Computed values

compound  space group  method  shear elastic modulus [GPa]  Young's modulus of elasticity [GPa]  Poisson's ratio  D$_{calc}$ [g cm⁻³]  bulk modulus B [GPa]  A$_U$
hexagonal Sc$_4$SnC$_2$Te  P$\bar{6}$m2  DFT-r2SCAN  64.5  160  0.24  5.12  102  0.00